* KTeO2F [P21/c]: r²SCAN average Bader charge of K 0.89 e, average Bader charge of Te 2.39 e, average Bader charge of O -1.24 e, average Bader charge of F -0.79 e
* potassium chromite [P6_3/mmc, #194]: r2SCAN+U shear modulus 78.7 GPa, Young's modulus E 196 GPa, Poisson's ratio (μ) 0.24, density 4.27 g cm⁻³, inverse volume compressibility 128 GPa, elastic anisotropy index Aᵁ 0.25
* PbGe3S4 [Pm, #6]: r2SCAN+rVV10 me* (8° from [10−1]) 0.48 mₑ, effective mass of conduction electrons along a direction inclined 31° to the reciprocal lattice vector a* 0.91 mₑ, conduction-band effective mass along b 2.3 mₑ
* calcium palladium silicide CaPd2Si [Pnma, #62]: r²SCAN Drude plasma frequency 3.69 eV, rms band velocity at the Fermi level 5.01 ×10⁵ m/s, product of resistivity and mean free path 18.9 ×10⁻¹⁶ Ω m², minimum plasma frequency 3.34 eV, ωp,max 4.28 eV, best-axis ρλ 14.7 ×10⁻¹⁶ Ω m²